Computed values

DFT (r2SCAN) gives SrSe3 (P-421m) (remark: signs depend on the cell's orientation) a second-harmonic generation coefficient d14 of -8.32 pm/V.